Calculated properties

B3LYP-D4/C-PCM with 12 explicit outer waters run on [Al(OH)4]⁻ anion in water, tetrahedral, spin multiplicity 1 finished: mean bond length from Al to hydroxide = 1.771 Å, mean number of hydrogen bonds donated to the outer waters = 4, mean number of hydrogen bonds accepted from the outer waters = 6